Calculated properties

HSE06 ΔSCF on r2SCAN geometries predicts that Sn on In's site next to a vacancy of Zn in InGaZnO4 (P2/m) (Ga and Zn ordered in rows, charge -1, on the In site with 6 O at 2.17 to 2.23 Å, atom: O with 1 Sn at 2.02 Å and 2 In at 2.12 to 2.13 Å, 2.0 Å from the defect) (remark: such values missed their lab check) has an O 1s XPS chemical shift vs. the equivalent site in the defect-free crystal of -0.56 eV and an O 1s core-level binding energy shift relative to the average over O sites in the perfect crystal of -0.79 eV.
HSE06 ΔSCF predicts that an O atom (bonded to 1 H at 0.99 Å and 3 Hf at 2.13 to 2.67 Å; bonded to the added H; 2.6 Å into the amorphous HfO2 from the interface) at interstitial H (charge +1; 1.7 Å into the amorphous HfO2 from the interface) in a stack of amorphous HfO2 on amorphous InGaZnO4 (remark: atoms' shifts narrowly missed their lab check; one small model of the interface) has an O 1s core-level shift (CLS) referenced to the same atom in the defect-free cell of 1.66 eV.
HSE06 ΔSCF on r2SCAN geometries gives substitutional Cu on the Hf site (CuHf) in m-HfO$_{2}$ (charge -3, atom: O with 3 Hf at 2.04 to 2.15 Å, 3.1 Å from the defect) (remark: such values missed their lab check) an O 1s XPS chemical shift vs. the equivalent site in the defect-free crystal of -1.44 eV and an O 1s core-level binding energy shift relative to the average over O sites in the perfect crystal of -1.18 eV.
LAK ΔSCF on r2SCAN geometries gives an O atom (neighbours Ga at 1.88 Å (which has 4 O), Zn at 2.03 Å (3 O), Zn at 2.06 Å (4 O), Zn at 2.34 Å (5 O); 2.49 Å from the defect) at an O vacancy holding one H (charge +1; as H on metal; the missing O was bonded to 1 Ga and 3 Zn; nearest metals Zn at 1.7 Å, Zn at 1.9 Å, Zn at 2.2 Å, Ga at 2.9 Å and Zn at 2.9 Å) in amorphous In-Ga-Zn-O (In:Ga:Zn = 1:3:6) (remark: not checked against measurements; a learned potential made the glass; without the cell's charged background, about 0.2 eV higher per unit of positive charge) a core-electron binding energy shift ΔCEBE of O 1s from the O mean in the defect-free film of 0.41 eV.
PBEsol ΔSCF on r2SCAN geometries predicts that interstitial H next to interstitial O in alpha-quartz SiO2 (P3221) (charge +1, atom: O with 1 O at 1.46 Å and 2 Si at 1.75 to 1.76 Å, bonded to the defect's own O) (remark: such values missed their lab check; less sure, as charge may have moved towards the hole) has a ΔBE(O 1s) vs. defect-free bulk of 3.87 eV.
LAK ΔSCF on r2SCAN geometries predicts that an O atom (neighbours Ga at 1.84 Å (which has 5 O), Ga at 2.09 Å (6 O), In at 2.20 Å (5 O), Ga at 2.25 Å (4 O); 2.43 Å from the defect) at an O vacancy (charge 0; the missing O was bonded to 3 Ga; nearest metals Ga at 1.5 Å, Ga at 1.7 Å, Ga at 2.3 Å, Ga at 3.1 Å and Zn at 3.1 Å) in amorphous In-Ga-Zn-O (In:Ga:Zn = 1:4:1) (remark: not checked against measurements; a learned potential made the glass) has a core-electron binding energy shift ΔCEBE of O 1s from the O mean in the defect-free film of -0.32 eV.
PBEsol ΔSCF on HSE06 geometries gives an O atom (bonded to 2 Si at 1.70 to 1.71 Å and 1 Zr at 2.36 Å; 1.4 Å into the amorphous SiO2 from the interface) in a stack of amorphous SiO$_{2}$ capped with amorphous ZrO$_{2}$ (remark: atoms' shifts narrowly missed their lab check; one small model of the interface; includes this model's interface dipole) an O 1s core-electron binding energy shift (ΔCEBE), with the a-ZrO$_{2}$ interior average set to zero of 2.15 eV, an O 1s binding-energy shift in the initial-state approximation, referenced to the mean line inside the amorphous ZrO$_{2}$ layer of 1.07 eV and an O 1s binding-energy shift due to final-state effects (reference: average line inside the amorphous ZrO$_{2}$ film) of 1.08 eV.
r2SCAN ΔSCF gives an O atom (neighbours Zn at 1.93 Å (which has 4 O), Zn at 2.03 Å (4 O), Zn at 2.05 Å (4 O), In at 2.22 Å (6 O)) in amorphous oxide of In and Zn in the atomic ratio 2:1 (no defects, quench #1) (remark: not checked against measurements; a learned potential made the glass) a core-electron binding energy shift ΔCEBE of O 1s from the O mean in the defect-free film of 0.03 eV.